Relaxed structures from a DFT study of these cases:
- Sn on Ga's site with added H near the interface of amorphous HfO2 on amorphous InGa3Zn2O8
- Sn on Ga's site near the interface of amorphous HfO2 on amorphous InGa3Zn2O8

They can include metastable forms and reference structures, such as a clean host or a free molecule. Learned potentials proposed many of the starting structures, and made any amorphous part.

A periodic cell (Ga29Hf40In10O160SnZn20, charge +1), relaxed in r2SCAN:
260
Lattice="11 0 0 0 11 0 0 0 25.96" pbc="T T T"
O 6.355 8.352 0
Ga 0.885 4.913 0.178
O 0.61 1.41 0.454
Ga 1.832 9.361 0.555
O 4.376 10.942 0.644
O 4.535 5.741 0.754
O 0.616 8.004 0.79
O 3.467 8.454 0.917
Zn 4.822 1.851 0.951
O 10.279 5.85 0.955
In 9.687 2.443 1.052
O 7.692 9.951 1.356
O 1.842 5.572 1.673
O 7.216 5.846 1.717
Zn 7.29 0.841 1.772
Zn 7.114 7.95 1.802
In 9.77 9.834 1.874
O 0.996 10.355 1.92
O 3.186 1.957 2.095
O 6.223 2.609 2.142
Zn 5.723 4.561 2.051
Ga 4.54 9.766 2.11
Ga 1.396 1.311 2.176
Ga 0.474 6.795 2.296
Zn 2.678 3.831 2.354
In 3.467 6.795 2.447
O 9.091 7.778 2.352
O 9.34 0.886 2.493
O 8.898 3.675 2.548
O 0.801 3.133 2.579
Ga 8.92 5.548 2.563
O 5.285 8.079 2.837
O 5.776 0.055 3.022
O 1.661 7.869 3.224
O 4.143 4.752 3.308
O 3.328 10.176 3.444
Zn 7.53 2.886 3.642
O 10.6 5.763 3.585
Zn 4.064 1.027 3.682
Ga 1.474 9.705 3.707
O 10.258 9.653 4.037
O 1.14 0.736 4.051
Ga 0.319 4.127 4.086
O 8.151 6.017 4.301
In 10.038 0.805 4.541
In 9.046 7.915 4.507
Ga 6.705 10.614 4.527
O 3.611 6.882 4.678
Ga 5.492 7.817 4.71
O 7.104 8.852 4.718
O 7.974 0.933 5.002
O 10.31 2.928 5.085
O 6.585 3.57 5.113
O 1.792 4.648 5.149
Ga 3.625 5.009 5.108
O 3.626 2.062 5.185
Ga 7.246 5.174 5.634
O 1.614 9.395 5.569
O 5.863 6.364 5.761
Ga 2.726 8.003 5.847
O 5.781 0.181 6.017
In 1.896 1.216 5.987
Zn 5.065 2.819 6.178
O 4.51 8.632 6.275
O 9.745 7.799 6.457
O 10.741 0.316 6.583
Zn 10.951 9.297 6.59
Ga 7.402 1.011 6.83
Ga 10.423 3.194 6.909
O 4.082 4.476 6.851
Zn 1.549 5.165 7.078
Ga 4.628 10.274 7.123
O 1.154 2.633 7.333
O 10.642 4.963 7.283
O 8.015 5.154 7.33
O 1.987 7.157 7.274
O 2.959 0.039 7.388
Zn 5.429 7.138 7.459
O 6.285 2.263 7.59
Ga 9.45 6.359 7.564
O 9.049 2.205 7.676
O 8.198 10.642 7.857
Ga 9.838 0.457 8.299
O 7.012 7.615 8.42
O 0.183 9.786 8.631
In 7.628 3.548 8.728
O 5.628 10.336 8.653
Ga 4.153 4.539 8.826
Ga 2.033 10.255 8.822
O 2.177 5.202 9.015
O 4.357 6.509 8.985
Ga 7.248 9.341 8.98
Zn 1.899 2.293 9.054
Ga 2.573 7.196 9.053
Zn 5.417 1.313 9.181
O 3.847 2.694 9.223
O 3.323 9.002 9.194
O 9.908 6.925 9.271
O 5.955 4.551 9.623
O 1.98 0.6 10.014
Ga 10.487 8.642 9.989
O 9.77 0.889 10.143
O 7.055 1.951 10.105
In 6.204 6.61 10.239
O 1.237 7.733 10.333
O 8.703 9.3 10.265
O 0.616 2.999 10.422
O 8.665 4.162 10.567
Ga 1.424 4.624 10.628
Ga 4.487 9.718 10.6
Ga 9.403 5.873 10.735
O 6.125 8.794 10.74
O 4.847 0.489 10.902
Ga 8.135 0.811 11.052
Zn 0.494 0.573 11.153
O 3.125 4.254 11.239
In 3.88 2.228 11.437
O 8.009 6.829 11.355
O 0.033 5.432 11.534
Zn 6.847 3.42 11.569
O 0.089 9.642 11.746
In 10.065 3.036 11.917
Ga 7.7 8.727 11.878
O 3.315 9.246 12
O 5.365 6.366 12.132
Sn 1.531 8.227 12.304
O 7.629 10.612 12.36
O 8.135 2.095 12.514
Ga 4.078 5.154 12.48
O 5.224 3.474 12.635
O 2.952 1.143 12.923
O 10.996 1.333 12.898
O 2.405 6.461 12.858
O 1.355 3.741 13.304
O 10.856 7.471 13.334
Zn 10.338 10.411 13.424
O 9.712 4.285 13.552
O 7.74 8.117 13.623
Zn 3.363 10.339 13.565
Hf 0.383 5.507 13.703
Zn 6.433 6.675 13.74
Hf 7.426 0.814 14.119
Hf 1.668 2.035 14.104
O 4.163 5.26 14.343
O 2.158 8.683 14.277
Zn 9.302 7.621 14.647
O 6.95 4.885 14.782
Hf 3.26 7.022 14.814
O 8.91 10.693 14.797
O 5.748 1.829 14.879
O 5.148 7.737 14.947
O 0.401 10.649 15.042
Hf 5.141 3.721 15.112
O 6.174 10.449 15.226
O 8.591 2.196 15.27
O 1.682 5.746 15.292
Hf 8.735 4.243 15.368
O 10.084 5.877 15.425
O 3.125 10.833 15.419
O 3.177 2.869 15.464
O 0.69 1.988 15.879
Hf 10.002 0.894 16.1
Hf 1.521 9.486 16.192
Hf 4.783 0.553 16.3
O 8.073 7.72 16.282
Hf 6.299 8.728 16.343
O 2.731 7.741 16.669
O 10.939 8.078 16.674
Hf 0.605 6.114 16.944
O 0.045 4.08 16.993
O 5.492 4.038 17.052
Hf 1.926 3.032 17.187
O 8.4 4.504 17.355
O 4.873 9.803 17.505
O 10.17 10.435 17.548
O 5.522 7.265 17.646
O 6.107 1.23 17.703
Hf 9.165 8.549 17.84
O 3.578 1.858 17.874
O 9.539 1.891 17.881
O 2.234 10.159 17.908
O 2.199 4.921 17.977
Hf 6.849 5.726 17.977
O 7.484 9.702 17.954
Hf 3.696 8.187 18.448
O 1.101 1.825 18.649
Hf 10.045 3.725 18.749
Hf 5.339 2.856 18.811
O 10.745 5.861 18.827
O 8.199 6.948 18.83
O 1.71 7.668 19.097
Hf 6.613 0.067 19.334
Hf 10.207 0.543 19.27
Hf 2.741 0.545 19.351
O 6.061 4.811 19.484
O 10.144 8.461 19.618
O 3.854 6.497 19.664
O 7.014 2.175 19.849
Hf 1.806 5.736 19.869
O 4.733 0.986 20.009
O 8.749 4.575 20.021
O 3.505 9.52 20.064
O 0.863 10.806 20.201
O 8.508 10.872 20.176
O 0.691 4.019 20.255
O 4.219 3.458 20.422
Hf 9.494 6.478 20.442
O 9.89 2.197 20.483
Hf 0.928 8.816 20.6
O 6.268 9.807 20.98
O 2.403 1.676 21.161
Hf 4.734 5.345 21.18
Hf 7.742 3.33 21.337
O 0.412 6.81 21.308
O 8.188 7.697 21.421
Hf 0.616 2.449 21.518
O 2.663 5.602 21.718
Hf 4.458 9.086 21.866
Hf 8.198 9.652 21.87
Hf 4.269 2.047 22.005
O 6.638 4.912 21.994
O 5.356 7.205 22.015
O 10.346 9.529 21.994
O 2.364 8.456 22.117
O 9.121 5.517 22.345
O 6.287 2.187 22.502
O 4.264 10.997 22.529
O 4.249 3.995 22.901
Hf 7.262 6.664 22.932
O 8.748 2.809 23.018
Hf 1.685 6.786 23.069
O 0.536 3.543 23.165
O 0.453 1 23.253
O 7.266 8.711 23.529
O 8.723 10.786 23.544
Hf 10.727 10.212 23.803
Hf 9.665 4.421 23.933
O 0.386 8.243 23.985
O 4.305 8.94 24.033
O 3.203 1.751 24.064
Hf 7.142 2.189 24.408
O 3.157 6.36 24.393
O 0.352 5.826 24.506
O 5.839 5.957 24.489
O 8.59 6.446 24.639
Hf 3.955 10.884 24.56
O 6.098 0.317 24.658
Hf 1.297 2.205 24.695
Hf 4.176 4.482 24.791
O 1.92 10.359 24.983
O 8.085 3.879 25.166
Hf 7.521 9.975 25.181
O 5.461 3.009 25.398
Hf 10.23 7.39 25.398
Hf 4.675 7.467 25.364
O 10.717 3.529 25.558
O 2.371 3.848 25.554
O 9.632 9.415 25.551
Zn 7.253 5.481 25.814
O 8.208 1.226 25.907

A periodic cell (Ga29Hf40In10O160SnZn20, charge -1), relaxed in r2SCAN:
260
Lattice="11 0 0 0 11 0 0 0 25.96" pbc="T T T"
O 6.265 8.379 0.011
Ga 0.858 4.818 0.204
O 0.624 1.319 0.382
Ga 1.791 9.336 0.548
O 4.244 10.983 0.663
O 4.499 5.72 0.757
O 0.49 8.057 0.84
O 3.423 8.44 0.917
Zn 4.758 1.875 0.993
O 10.256 5.806 0.954
In 9.725 2.44 1.089
O 7.679 9.959 1.31
Zn 7.272 0.851 1.683
O 1.814 5.51 1.682
O 7.16 5.842 1.698
Zn 7.062 7.955 1.772
In 9.772 9.802 1.8
O 1.035 10.363 1.924
Ga 1.392 1.296 2.123
O 6.214 2.611 2.127
Zn 5.692 4.559 2.083
Ga 4.477 9.767 2.087
O 3.147 2.022 2.181
Ga 0.487 6.768 2.273
O 9.002 7.766 2.315
O 9.332 0.852 2.44
O 0.578 3.05 2.362
Ga 8.869 5.599 2.526
In 3.446 6.757 2.475
O 8.875 3.713 2.554
Zn 2.619 3.833 2.703
O 5.217 8.077 2.841
O 5.738 0.058 2.943
O 1.68 7.859 3.158
O 4.223 4.881 3.379
O 3.328 10.154 3.483
Zn 7.532 2.84 3.627
O 10.559 5.803 3.563
Zn 4.024 1.001 3.722
Ga 1.475 9.675 3.706
Ga 0.141 4.074 3.875
O 1.147 0.772 4.034
O 10.271 9.644 3.95
O 8.133 6.05 4.273
Ga 6.72 10.669 4.427
In 10.051 0.805 4.466
In 9.028 7.952 4.464
O 1.869 4.276 4.556
Ga 5.434 7.908 4.691
O 7.081 8.909 4.671
O 3.436 6.894 4.826
O 7.971 1.024 4.86
O 10.211 2.97 5.009
O 6.544 3.552 5.077
Ga 3.437 5.054 5.159
O 3.619 1.987 5.264
Ga 7.155 5.185 5.521
O 1.577 9.355 5.56
O 5.841 6.441 5.676
O 5.798 0.301 5.887
In 1.835 1.266 6.011
Ga 2.708 8.038 6.043
Zn 4.999 2.915 6.176
O 4.521 8.716 6.274
O 9.685 7.921 6.424
O 10.765 0.357 6.482
Zn 10.969 9.338 6.64
Ga 7.405 1.173 6.7
Ga 10.378 3.423 6.783
O 4.041 4.556 6.835
Ga 4.669 10.421 7.022
O 7.872 5.188 7.238
O 10.474 5.173 7.243
O 0.979 2.663 7.316
O 2.963 0.028 7.381
Zn 5.562 7.208 7.38
O 9.01 2.342 7.519
O 6.257 2.343 7.56
Ga 9.018 6.636 7.571
O 1.979 7.426 7.603
O 8.257 10.783 7.639
Ga 9.866 0.629 8.143
O 7.308 7.666 8.149
Zn 0.829 5.928 8.277
O 5.725 10.448 8.495
O 0.302 9.906 8.591
In 7.629 3.632 8.678
Ga 7.323 9.458 8.725
Ga 4.139 4.685 8.786
O 4.478 6.697 8.871
Ga 2.134 10.377 8.909
Zn 1.694 2.705 9.021
Zn 5.442 1.492 9.142
O 3.709 2.874 9.109
O 10.071 6.926 9.138
Ga 2.767 7.422 9.333
O 5.952 4.681 9.54
O 2.32 5.478 9.549
O 3.385 9.2 9.599
Ga 10.541 8.741 9.896
O 8.768 9.438 9.944
O 1.867 0.811 9.985
O 9.855 1.092 9.955
O 7.108 2.096 10.103
In 6.281 6.688 10.169
O 1.173 7.83 10.342
O 8.833 4.211 10.425
O 6.321 8.86 10.432
O 4.749 0.676 10.706
Ga 9.527 5.916 10.666
O 1.12 3.215 10.771
Ga 4.774 9.864 10.76
Ga 8.286 0.967 10.96
Zn 0.362 0.46 11.105
O 8.133 6.952 11.127
In 3.295 2.043 11.152
Ga 1.852 4.893 11.42
Zn 7.295 3.501 11.584
O 3.567 4.091 11.615
Ga 7.906 8.906 11.593
O 10.636 9.678 11.64
O 10.962 5.426 11.686
O 5.136 6.707 11.916
In 10.336 3.178 12.066
O 7.586 10.763 12.159
Sn 1.475 8.444 12.369
O 8.465 2.112 12.465
Ga 4.759 5.072 12.526
O 4.586 9.428 12.515
O 2.162 6.392 12.813
O 0.139 1.299 12.872
O 3.005 1.101 12.983
O 6.26 4.114 12.984
O 1.331 3.848 13.295
Zn 5.739 8.062 13.256
O 7.632 8.354 13.311
O 10.718 7.611 13.504
Zn 10.455 10.372 13.457
Zn 3.423 10.283 13.679
O 9.764 4.286 13.798
Hf 0.282 5.685 13.857
Hf 7.462 0.784 14.068
Hf 1.717 2.109 14.07
O 4.332 5.179 14.37
Zn 9.017 7.724 14.469
O 2.308 8.526 14.492
O 5.824 2.008 14.709
O 8.95 10.661 14.703
Hf 3.286 6.856 14.905
Hf 5.765 3.986 15.058
O 5.058 7.859 15.065
O 0.476 10.564 15.112
O 8.596 2.138 15.296
O 6.177 10.6 15.308
O 1.696 5.613 15.367
O 3.175 2.574 15.513
O 7.343 5.051 15.62
O 3.29 10.69 15.577
O 10.148 5.956 15.655
O 0.6 2.026 15.76
Hf 9.171 4.127 15.778
Hf 10.019 0.8 16.084
Hf 4.671 1.001 16.118
O 8.062 7.944 16.119
Hf 1.613 9.378 16.221
Hf 6.247 8.847 16.476
O 2.77 7.481 16.804
O 0.083 8.045 16.819
O 0.003 4.021 17.031
O 5.458 3.907 17.065
Hf 0.743 6.126 17.09
Hf 1.902 2.935 17.172
O 10.16 10.336 17.512
O 6.003 1.167 17.639
O 5.58 7.151 17.618
O 8.495 4.227 17.72
Hf 6.881 5.558 17.838
Hf 9.209 8.438 17.765
O 3.55 1.816 17.896
O 9.587 1.776 17.874
O 2.217 4.761 18.05
O 7.566 9.649 17.961
O 5.025 9.666 17.992
O 2.295 9.98 17.976
Hf 3.752 8.049 18.524
O 1.11 1.716 18.587
O 8.293 6.792 18.68
Hf 5.316 2.788 18.829
Hf 10.095 3.597 18.888
O 10.802 5.712 18.917
O 1.719 7.49 19.127
Hf 6.452 10.889 19.238
Hf 2.72 0.442 19.334
Hf 10.11 0.369 19.255
O 6.152 4.684 19.476
O 10.167 8.394 19.595
O 3.893 6.368 19.69
O 6.96 2.048 19.813
O 4.667 0.907 20.017
Hf 1.819 5.579 19.951
O 3.328 9.389 20.182
O 0.81 10.742 20.197
O 8.403 10.777 20.151
O 0.765 3.854 20.339
O 8.908 4.485 20.283
O 9.896 2.041 20.448
O 4.2 3.408 20.445
Hf 9.495 6.464 20.459
Hf 0.994 8.737 20.578
O 6.173 9.717 20.959
O 2.392 1.548 21.162
Hf 4.762 5.277 21.214
Hf 7.627 3.243 21.273
O 0.415 6.732 21.32
O 8.08 7.651 21.336
Hf 0.586 2.242 21.523
O 2.686 5.564 21.78
Hf 8.132 9.6 21.82
Hf 4.415 9.021 21.912
Hf 4.229 1.974 22.009
O 6.658 4.872 22.02
O 5.31 7.144 22.035
O 10.293 9.44 21.969
O 2.299 8.405 22.209
O 6.243 2.115 22.506
O 9.143 5.696 22.512
O 4.268 10.942 22.554
O 8.72 2.765 22.92
O 4.252 3.932 22.921
Hf 7.242 6.658 22.963
O 0.501 3.442 23.122
Hf 1.631 6.728 23.101
O 0.429 0.909 23.241
O 7.156 8.704 23.478
O 8.676 10.73 23.505
Hf 9.687 4.315 23.838
Hf 10.678 10.126 23.772
O 3.172 1.69 24.037
O 0.331 8.173 23.997
O 4.262 8.897 24.053
Hf 7.105 2.19 24.4
O 3.098 6.322 24.435
O 0.301 5.758 24.527
O 5.781 5.934 24.484
Hf 3.916 10.838 24.573
O 6.069 0.299 24.716
Hf 1.275 2.151 24.669
Hf 4.139 4.454 24.8
O 8.422 6.654 24.766
O 1.895 10.275 24.947
O 8.036 3.934 25.019
Hf 7.487 9.93 25.14
O 5.431 2.987 25.411
Hf 10.175 7.324 25.405
Hf 4.622 7.422 25.382
O 10.672 3.47 25.52
O 2.327 3.795 25.494
O 9.597 9.402 25.521
Zn 7.211 5.465 25.804
O 8.217 1.292 25.878

A periodic cell (Ga29Hf40In10O160SnZn20, net moment 1 μB), relaxed in r2SCAN:
260
Lattice="11 0 0 0 11 0 0 0 25.96" pbc="T T T"
Ga 0.886 4.909 0.18
O 0.62 1.409 0.442
Ga 1.838 9.359 0.55
O 4.37 10.945 0.635
O 4.537 5.737 0.733
O 0.639 7.985 0.766
O 10.281 5.845 0.945
O 3.475 8.454 0.905
Zn 4.825 1.853 0.961
In 9.693 2.445 1.058
O 7.692 9.955 1.344
O 1.845 5.567 1.67
O 7.215 5.85 1.714
Zn 7.297 0.845 1.774
Zn 7.117 7.955 1.804
In 9.771 9.837 1.875
O 0.997 10.351 1.905
O 3.186 1.962 2.092
O 6.232 2.608 2.135
Zn 5.736 4.559 2.071
Ga 4.543 9.768 2.107
Ga 1.399 1.31 2.171
Ga 0.473 6.795 2.289
O 9.1 7.781 2.338
Zn 2.679 3.831 2.384
In 3.467 6.797 2.445
O 9.341 0.887 2.486
O 8.888 3.675 2.545
O 0.794 3.135 2.568
Ga 8.915 5.544 2.569
O 5.289 8.079 2.826
O 5.772 0.054 3.015
O 1.659 7.872 3.209
O 4.151 4.768 3.303
O 3.323 10.174 3.433
O 10.598 5.764 3.578
Zn 4.059 1.022 3.686
Zn 7.541 2.854 3.659
Ga 1.468 9.705 3.705
O 1.143 0.738 4.038
O 10.268 9.655 4.029
Ga 0.322 4.129 4.085
O 8.147 6.026 4.296
In 10.042 0.807 4.543
In 9.051 7.922 4.506
Ga 6.706 10.621 4.525
O 3.609 6.898 4.675
Ga 5.492 7.823 4.707
O 7.106 8.857 4.709
O 7.968 0.957 4.988
O 10.306 2.936 5.081
O 6.571 3.58 5.099
O 1.803 4.655 5.132
Ga 3.639 5.025 5.112
O 3.625 2.064 5.181
Ga 7.243 5.177 5.628
O 1.616 9.401 5.569
O 5.855 6.364 5.757
Ga 2.729 8.012 5.858
O 5.789 0.183 6.022
In 1.895 1.217 5.989
Zn 5.061 2.828 6.177
O 4.516 8.637 6.283
O 9.744 7.81 6.46
O 10.744 0.325 6.585
Zn 10.954 9.306 6.598
Ga 7.407 1.024 6.829
Ga 10.423 3.201 6.907
O 4.075 4.481 6.861
Zn 1.557 5.157 7.074
Ga 4.631 10.282 7.128
O 1.16 2.656 7.329
O 10.643 4.974 7.27
O 8.008 5.162 7.327
O 1.989 7.157 7.278
O 2.963 0.046 7.4
Zn 5.432 7.141 7.46
O 6.28 2.271 7.59
Ga 9.449 6.364 7.559
O 9.048 2.213 7.68
O 8.198 10.653 7.865
Ga 9.84 0.468 8.309
O 7.01 7.62 8.43
O 0.179 9.798 8.645
In 7.624 3.557 8.725
O 5.624 10.335 8.667
Ga 4.149 4.538 8.834
Ga 2.034 10.262 8.831
Zn 1.891 2.288 9.05
O 2.172 5.205 9.019
O 4.36 6.507 8.99
Ga 7.251 9.347 8.981
Ga 2.571 7.197 9.057
Zn 5.41 1.314 9.18
O 3.843 2.692 9.229
O 3.319 9.002 9.211
O 9.901 6.927 9.273
O 5.953 4.544 9.658
O 1.989 0.605 10.033
Ga 10.482 8.641 9.989
O 7.045 1.955 10.106
O 9.757 0.906 10.165
In 6.199 6.614 10.247
O 1.23 7.733 10.341
O 8.699 9.304 10.277
O 0.617 2.996 10.433
O 8.662 4.165 10.57
Ga 1.419 4.625 10.627
Ga 4.489 9.72 10.604
Ga 9.399 5.876 10.734
O 6.12 8.789 10.757
O 4.855 0.489 10.921
Ga 8.112 0.808 11.056
Zn 0.486 0.576 11.155
O 3.123 4.257 11.237
In 3.864 2.222 11.434
O 8.006 6.827 11.37
O 0.029 5.433 11.54
Zn 6.811 3.426 11.551
O 0.088 9.652 11.762
In 10.038 3.027 11.899
Ga 7.697 8.726 11.884
O 3.317 9.245 12.012
O 5.36 6.358 12.143
Sn 1.529 8.233 12.306
O 7.62 10.61 12.372
O 8.106 2.099 12.522
Ga 4.068 5.149 12.488
O 5.204 3.47 12.66
O 2.951 1.146 12.938
O 10.992 1.345 12.912
O 2.404 6.466 12.867
O 1.385 3.758 13.312
O 10.857 7.471 13.345
Zn 10.333 10.415 13.428
O 9.727 4.265 13.56
O 7.733 8.12 13.635
Zn 3.364 10.343 13.57
Hf 0.383 5.505 13.699
Zn 6.433 6.671 13.737
Hf 7.421 0.816 14.119
Hf 1.658 2.045 14.098
O 2.154 8.683 14.287
O 4.158 5.261 14.354
Zn 9.3 7.619 14.643
O 6.95 4.884 14.784
Hf 3.257 7.022 14.816
O 8.905 10.694 14.802
O 5.745 1.822 14.885
O 5.146 7.735 14.951
Hf 5.136 3.716 15.105
O 0.393 10.641 15.054
O 6.17 10.445 15.229
O 8.588 2.195 15.277
O 1.679 5.747 15.295
Hf 8.735 4.24 15.364
O 10.081 5.874 15.427
O 3.125 10.826 15.428
O 3.18 2.866 15.475
O 0.691 1.985 15.879
Hf 10.001 0.892 16.101
Hf 1.522 9.482 16.194
Hf 4.782 0.548 16.302
O 8.073 7.715 16.285
Hf 6.299 8.723 16.341
O 2.73 7.736 16.675
O 10.938 8.075 16.681
Hf 0.601 6.111 16.941
O 5.497 4.032 17.05
O 0.047 4.075 16.995
Hf 1.927 3.027 17.188
O 8.404 4.5 17.353
O 4.874 9.797 17.508
O 5.524 7.26 17.648
O 10.165 10.433 17.552
O 6.108 1.225 17.705
Hf 9.164 8.546 17.841
O 3.579 1.854 17.88
O 9.539 1.887 17.884
O 2.234 10.156 17.913
O 2.2 4.917 17.977
Hf 6.85 5.72 17.972
O 7.483 9.698 17.957
Hf 3.698 8.184 18.449
O 1.1 1.816 18.648
Hf 10.046 3.721 18.747
Hf 5.341 2.854 18.81
O 10.745 5.858 18.826
O 8.199 6.942 18.829
O 1.712 7.665 19.1
Hf 6.616 0.066 19.337
Hf 10.212 0.54 19.27
Hf 2.745 0.54 19.354
O 6.061 4.81 19.48
O 10.145 8.457 19.617
O 3.853 6.492 19.663
O 7.018 2.174 19.845
Hf 1.805 5.733 19.868
O 4.738 0.983 20.008
O 8.748 4.571 20.016
O 3.51 9.517 20.065
O 0.691 4.014 20.249
O 0.866 10.802 20.205
O 8.511 10.871 20.176
O 4.222 3.455 20.421
Hf 9.495 6.473 20.44
O 9.89 2.194 20.483
Hf 0.928 8.812 20.603
O 6.272 9.804 20.98
O 2.407 1.676 21.157
Hf 4.735 5.341 21.182
Hf 7.745 3.327 21.338
O 0.412 6.805 21.304
O 8.192 7.693 21.417
Hf 0.617 2.444 21.517
O 2.662 5.596 21.714
Hf 4.461 9.084 21.868
Hf 8.204 9.648 21.87
Hf 4.27 2.047 22.009
O 6.641 4.91 21.989
O 5.359 7.203 22.008
O 10.35 9.525 21.991
O 2.367 8.45 22.113
O 9.122 5.51 22.337
O 6.29 2.183 22.494
O 4.266 10.996 22.523
O 4.255 3.997 22.9
Hf 7.266 6.66 22.931
O 8.749 2.808 23.017
Hf 1.686 6.78 23.07
O 0.454 0.999 23.245
O 0.535 3.544 23.156
O 7.272 8.707 23.523
O 8.73 10.783 23.536
Hf 10.736 10.208 23.803
Hf 9.663 4.423 23.936
O 0.385 8.236 23.974
O 4.31 8.94 24.027
O 3.203 1.747 24.051
Hf 7.143 2.187 24.408
O 3.165 6.364 24.38
O 0.352 5.821 24.498
O 5.847 5.958 24.478
O 6.099 0.312 24.646
O 8.595 6.437 24.631
Hf 3.954 10.882 24.558
Hf 1.298 2.207 24.689
Hf 4.181 4.484 24.798
O 1.918 10.349 24.967
O 8.081 3.88 25.159
Hf 7.526 9.978 25.178
O 5.46 3.001 25.386
Hf 10.233 7.388 25.397
Hf 4.682 7.467 25.364
O 2.369 3.852 25.532
O 9.638 9.411 25.539
O 10.716 3.525 25.551
Zn 7.252 5.482 25.816
O 8.215 1.222 25.891
O 6.365 8.349 25.949
